MACE-MPA-0 (machine-learned potential) run on LiLuS2 (I41/amd) finished: bulk modulus = 55 GPa
r2SCAN run on Ag2Al2STe3 (C2, monoclinic) finished: bulk modulus = 50 GPa